Within r²SCAN on HSE06 geometries, Fe_{Si} in alpha-quartz silica (P3_221, no. 154) (charge -1, spin 5/2, about C2 symmetry, nucleus: O with 2 Si at 1.61 to 1.63 Å, 4.31 Å from the atom with the most spin, mean of 2 alike) is found to have a nuclear quadrupole coupling constant of ¹⁷O of -4.83 MHz and an atomic spin population (Voronoi partitioning) of 0.006 electrons.
Within r²SCAN on HSE06 geometries, La_{Hf} in baddeleyite-type hafnium oxide (charge 0, spin 1/2, about C1 symmetry, nucleus: O with 2 Hf at 2.04 to 2.10 Å, 1 O at 2.10 Å and 1 La at 2.36 Å, with the most spin) is found to have a nuclear quadrupole coupling constant of ¹⁷O of -7.37 MHz and an atomic spin population (Voronoi partitioning) of 0.460 electrons.